Simulation summary

r²SCAN-D4//ωB97X-D3(BJ) predicts that the electron-induced loss of a singly charged nitrogen cation from gas-phase ClCN leaving neutral CCl and 2 free electrons (parent molecule: cyanogen chloride) has a minimum energy thermochemically required for the reaction at 0 K of 22.51 eV.

r²SCAN-D4//ωB97X-D3(BJ) predicts that the gas-phase dissociative ionization e⁻ + Cl2O → ClO⁺ + Cl + 2 e⁻ (remark: not checked against measurements) has a minimum energy thermochemically required for the reaction at 0 K of 12.00 eV.

B2GP-PLYP-D3(BJ)//ωB97X-D3(BJ) gives the HfH2⁺ + F + 2e⁻ channel in electron ionization of gaseous HfH2F (remark: not checked against measurements; a structure keeps a stray imaginary mode) a minimum energy thermochemically required for the reaction at 0 K of 14.11 eV.

r²SCAN-D4//ωB97X-D3(BJ) predicts that the gas-phase dissociative electron attachment e⁻ + AlBr3(OMe2) → AlBr2(OMe2)⁻ + Br (remark: not checked against measurements) has a minimum energy thermochemically required for the reaction at 0 K of 3.04 eV.